{"compound": "Hf5Zr5Pt6", "space_group": "Amm2", "method": "DFT-r2SCAN", "density of states within about 0.4 eV of the Fermi level [states/eV per atom]": 0.813}
{"compound": "trigonal MgCo6Si4Ge2", "space_group": "P3m1", "system": "-1% biaxial strain in the (0001) plane", "method": "BLYP", "density of states within about 0.4 eV of the Fermi level [states/eV per atom]": 0.491}
{"compound": "monoclinic HfZr6TiN8", "space_group": "P2/m", "method": "r²SCAN+rVV10", "density of states within about 0.4 eV of the Fermi level [states/eV per atom]": 0.330}
{"compound": "monoclinic MoTiN2", "space_group": "C2", "method": "MS2", "density of states within about 0.4 eV of the Fermi level [states/eV per atom]": 0.429}